Simulation summary

crystal  symmetry  case  method  remark  result  measured
AlAsS₄  I4̄, no. 82  -  PET-MAD-S 1.6+D3(BJ) (machine-learned potential)  -  mean lattice thermal conductivity at 300 K 6.708 W/(m K); lattice thermal conductivity across the c axis at 300 K 5.775 W/(m K); lattice thermal conductivity along the c axis at 300 K 8.575 W/(m K); mean lattice thermal conductivity at 300 K with a single isotope of each element 6.753 W/(m K)  -
B1 strontium sulfide  -  -  DFT (r2SCAN)  -  mean lattice thermal conductivity at 300 K 13.31 W/(m K); mean lattice thermal conductivity at 300 K with a single isotope of each element 13.43 W/(m K)  -
MgBeSe₂  P4̄m2, no. 115  -  DFT (PBEsol)  -  mean lattice thermal conductivity at 300 K 21.47 W/(m K); lattice thermal conductivity across the c axis at 300 K 24.31 W/(m K); mean lattice thermal conductivity at 300 K with a single isotope of each element 23.61 W/(m K)  -
BiScO3  R3c  -  PET-MAD-S 1.6 (machine-learned potential)  -  mean lattice thermal conductivity at 300 K 3.553 W/(m K); lattice thermal conductivity across the c axis at 300 K 3.656 W/(m K); lattice thermal conductivity along the c axis at 300 K 3.348 W/(m K); mean lattice thermal conductivity at 300 K with a single isotope of each element 3.554 W/(m K)  -
GaAl2N3  Imm2  -1% biaxial strain in the (001) plane  PET-MAD-S 1.6+D3(BJ) (machine-learned potential)  -  mean lattice thermal conductivity at 300 K 119.8 W/(m K); mean lattice thermal conductivity at 300 K with a single isotope of each element 126.4 W/(m K)  -
CuPt-type In₀.₅Al₀.₅P  -  at 6 GPa  PET-OMat-S (machine-learned potential)  -  mean lattice thermal conductivity at 300 K 27.31 W/(m K); lattice thermal conductivity across the c axis at 300 K 29.95 W/(m K); lattice thermal conductivity along the c axis at 300 K 22.02 W/(m K); mean lattice thermal conductivity at 300 K with a single isotope of each element 27.36 W/(m K)  -
B3 beryllium telluride  -  -0.5% uniaxial strain along [001]  PET-MAD-S 1.6 (machine-learned potential)  -  mean lattice thermal conductivity at 300 K 75.77 W/(m K); lattice thermal conductivity across the c axis at 300 K 75.97 W/(m K); lattice thermal conductivity along the c axis at 300 K 75.38 W/(m K); mean lattice thermal conductivity at 300 K with a single isotope of each element 127.6 W/(m K)  -
2H-ScCuO₂  -  -  PET-OMat-S+D3(BJ) (machine-learned potential)  -  mean lattice thermal conductivity at 300 K 21.99 W/(m K); lattice thermal conductivity across the c axis at 300 K 20.04 W/(m K); lattice thermal conductivity along the c axis at 300 K 25.90 W/(m K); mean lattice thermal conductivity at 300 K with a single isotope of each element 22.63 W/(m K)  -
NaBeAs  P4/nmm  -  DFT (r2SCAN)  doubtful: two programs disagree under PBEsol  mean lattice thermal conductivity at 300 K 8.692 W/(m K); lattice thermal conductivity across the c axis at 300 K 11.25 W/(m K); lattice thermal conductivity along the c axis at 300 K 3.571 W/(m K); mean lattice thermal conductivity at 300 K with a single isotope of each element 8.692 W/(m K)  -
InVO₄ (indium vanadate)  Cmcm, no. 63  -  DFT (PBEsol)  -  mean lattice thermal conductivity at 300 K 10.71 W/(m K); mean lattice thermal conductivity at 300 K with a single isotope of each element 10.73 W/(m K)  -
RbCuO  I4/mmm  -  PET-OMAD-S (machine-learned potential)  -  mean lattice thermal conductivity at 300 K 1.503 W/(m K); lattice thermal conductivity across the c axis at 300 K 1.518 W/(m K); lattice thermal conductivity along the c axis at 300 K 1.475 W/(m K); mean lattice thermal conductivity at 300 K with a single isotope of each element 1.507 W/(m K)  -
AlN  Fm-3m  +2.4% biaxial strain in the (001) plane  PET-OMat-S (machine-learned potential)  -  mean lattice thermal conductivity at 300 K 42.97 W/(m K); lattice thermal conductivity across the c axis at 300 K 40.48 W/(m K); lattice thermal conductivity along the c axis at 300 K 47.94 W/(m K); mean lattice thermal conductivity at 300 K with a single isotope of each element 42.99 W/(m K)  unstrained AlN (P63mc): thermal conductivity = 180 W/(m K) (ceramic, sintered), thermal conductivity = 250 W/(m K) (ceramic); unstrained AlN (wurtzite, P63mc): thermal conductivity = 2.5 W/(cm K) (single crystal, 300 K)